Simulation summary

crystal, space group, method, CBM effective mass [m0]
Cs2ThI6, Fm-3m, HSE06, 0.99
Pb3Nb2O8, R-3m, TM, 1.24